Calculated properties

We ran PBEsol on a Ti2Rh(110) slab (I4/mmm) (6.4 Å thin film) and found that its work function Φ is 4.19 eV.

When a (100) surface slab of MgRh2Zn2 (thickness t ≈ 14 Å (ordered-cell indices), Cd substitution at the outermost Zn sites) is calculated with HSE06, the work function Φ is 4.01 eV.

When a two-dimensional (2D) nanosheet of ZrSnS2Te2 (Pm) (2L) is calculated with r2SCAN (remark: doubtful), the work function Φ is 5.60 eV.

When the (100) surface of BaZrIr (P4/nmm) (7.0 Å film) is calculated with PBEsol, the work function Φ is 2.88 eV.

When a two-dimensional (2D) nanosheet of V2MoS6 (C2/m) (2L) is calculated with HSE06+D3(BJ), the work function Φ is 5.77 eV.

We ran r2SCAN on a (100) surface slab of ScNiC2 (thickness ≈ 8 Å) and found that its work function Φ is 3.77 eV.

When the (001) surface of Ga2Al (P4/mmm) (12.2 Å film) is calculated with LDA (remark: doubtful), the work function Φ is 4.50 eV.

We ran PBEsol on the (010) surface of VS (Pnma) (7.9 Å film) and found that its work function Φ is 4.36 eV.

When a CrPd2Au6(010) slab (C2/m) (4.0 Å thin film) is calculated with HSE06 (remark: not the ground state), the work function Φ is 5.06 eV.

We ran PBEsol on a TiIr4Al5(110) slab (P4/mmm) (4.2 Å thin film) and found that its work function Φ is 4.82 eV.

We ran r2SCAN+rVV10 on a Zr2Co2Sn(101) slab (P4/mbm) (11.9 Å thin film) and found that its work function Φ is 3.67 eV.

We ran r2SCAN+rVV10 on a D022 TaNi3(100) slab (7.2 Å thin film) and found that its work function Φ is 4.74 eV.

When a TiTaW(11-20) slab (P3m1) (11.3 Å thin film) is calculated with LDA, the work function Φ is 4.88 eV.

We ran optPBE-vdW on the (100) surface of BaPt4Si4 (I4/m) (4.2 Å film) and found that its work function Φ is 4.66 eV.

We ran PBEsol+SOC on a (001) surface slab of Ce2S3 (~8 Å thick, outermost S replaced by Te) and found that its work function Φ is 3.99 eV.

We ran BEEF-vdW on the (100) surface of Ba2Sr3Pd (Immm) (8.8 Å film) and found that its work function Φ is 2.66 eV.

When a TaSn(001) slab (P2_13) (10.8 Å thin film) is calculated with HSE03, the work function Φ is 4.07 eV.

When a CeNi2P2(100) slab (I4/mmm) (7.8 Å thin film) is calculated with PBEsol+SOC, the work function Φ is 3.72 eV.

We ran r2SCAN+SOC on an ordered Ba0.5Sr0.5F(11-20) slab (R-3m) (8.8 Å thin film) and found that its work function Φ is 2.22 eV.

When a Zr2AuAg(100) slab (I4/mmm) (6.3 Å thin film) is calculated with PBEsol, the work function Φ is 3.92 eV.

When a MnP-type NiGe(001) slab (11.5 Å thin film) is calculated with rev-vdW-DF2, the work function Φ is 4.66 eV.

When a NbPdGa(110) slab (I4mm) (8.2 Å thin film) is calculated with r2SCAN, the work function Φ is 4.26 eV.

We ran mBEEF on an AuAsTe(001) slab (Pnma) (8.6 Å thin film) and found that its work function Φ is 5.29 eV.

When the (001) surface of TiTaB3 (Cmcm) (9.2 Å film) is calculated with r2SCAN+SOC, the work function Φ is 4.29 eV.

When the (100) surface of Y2ZrP3 (I4/mmm) (9.7 Å film) is calculated with LDA, the work function Φ is 3.93 eV.

When a BaLaTe2(10-10) slab (R-3m) (6.7 Å thin film) is calculated with PBEsol, the work function Φ is 3.08 eV.

We ran BEEF-vdW on a Fe7Ir(100) slab (I4/mmm) (10.1 Å thin film) and found that its work function Φ is 4.93 eV.

We ran HSE06 on a La6GaSb2(10-10) slab (P-62m) (22.1 Å thin film) and found that its work function Φ is 2.88 eV.

When a TaCu2Al(110) slab (P4mm) (8.0 Å thin film) is calculated with r2SCAN, the work function Φ is 4.46 eV.

We ran HSE06 on the (10-10) surface of NbAu2 (P6/mmm) (8.0 Å film) and found that its work function Φ is 5.25 eV.

When a (110) surface slab of VFeGa (thickness ≈ 10 Å) is calculated with HSE06, the work function Φ is 4.60 eV.

We ran HSE06 on a Ta2CoSi2(100) slab (C2/m) (16.8 Å thin film) and found that its work function Φ is 4.30 eV.